DFT results

Crystal  Space group  Case  Functional  Remark  Result
transformation of Si(NH2)2(NHSiH3)2 plus H3PO4 into SiH3(NH2) plus Si(NH2)2(NHSiH3)(OP(O)(OH)2) under aqueous conditions  -  solutes in molecular (undissociated) form, 1 M in pure water, implicit solvation only  ωB97M-V/SMD//B3LYP-D4  checked against only a few measurements  Gibbs energy of reaction at 25 °C -66.4 kJ/mol; electronic energy of reaction -76.7 kJ/mol
Pd2Al3  P-3m1  vacancies created by randomly removing Al atoms, c = 6.0/100 per lattice site, or 10% relative to Al sites only  r2SCAN on PBEsol geometries  -  rough share of the projected density of states at the Fermi level (on Al) 22 %; rough share of the projected density of states at the Fermi level (on Pd) 78 %